CsRbGeBr4 (I4mm), -1% biaxial strain in the (110) plane
functional: DFT-LDA
calculated band gap: 1.14 eV